Crystal & Symmetry & Case & Theory & Ionisation energy [eV] \\
\hline
VO2 & P-1 & (100) surface, 13.8 Å film & r²SCAN & 4.66 \\
Rb$_2$NiSb$_2$ & - & (100) slab, thickness t ≈ 7 Å (ordered-cell indices), P substitution at the outermost Sb sites & GGA-PBEsol & 1.90 \\
(100) MgZnO$_2$ surface & P4/nmm, no. 129 & slab thickness = 6.0 Å & HSE06 & 5.65 \\
(11$\bar{2}$0) Rb$_2$K$_2$BeAs$_2$ surface & R$\bar{3}$m, no. 166 & slab thickness = 14.2 Å & rVV10 & 2.82 \\